formula & system & theory & energy relative to the unstrained cell [meV/atom] & mean in-plane stress, positive in tension [GPa] \\
\hline
indium mononitride (InN) & -2.25% biaxial strain in the (0001) plane, other dimensions held & GGA-PBEsol & 17.34 & -7.989 \\